Simulation summary

We ran transition-state theory on rev-vdW-DF2//r2SCAN+rVV10 (no better than guessing on published processes) on the initial uptake of MoO2Cl2 after the inhibitor (dimethylamino)trimethylsilane (100 Pa; a full layer wherever it stays) on clean (110) surface of molybdenum in comparison with amorphous InGaZnO4 bearing 6.9 OH per square nanometer (P_prec = 10 Pa) (remark: this method missed its lab check on sticking probabilities; first steps on ideal surfaces, not a film's selectivity; one patch of a glass that a learned potential made; the slab has a lower form; this approach missed its lab check on selectivity; uptake on InGaZnO4 may be too low; uptake on Mo(110) may be too high) and found that its log10 of the Mo(110)/InGaZnO4 uptake rate ratio at 250 °C is 24.8.